DFT results

Compound & Space group & System & Functional & Calculated electronic band gap [eV] & expt. \\
\hline
TiRu3Al6 & Amm2 & +2% biaxial strain in the (010) plane, other dimensions held & r²SCAN & 0.00 & - \\
orthorhombic CdS$_{5}$ & Pmn2$_{1}$ & - & HSE06@PBE & 1.76 & - \\
cubic ZrO$_{2}$ & - & - & GW (G₀W₀@PBE) & 4.73 & band gap = 5.7 eV (cubic) \\
trigonal AlBN$_{2}$ & P3m1 & - & AM05 & 4.06 & - \\
Be12Hf & I4/mmm & - & MS2 & 0.00 & - \\
ScAlN2 & P3m1 & - & HSE03 & 4.15 & - \\
vacancy-ordered double perovskite Cs2WCl6 & Fm-3m & - & PBEsol & 0.00 & - \\
rhombohedral Mg$_{2}$GeCoO$_{4}$ & R3m & - & AM05 & 0.00 & - \\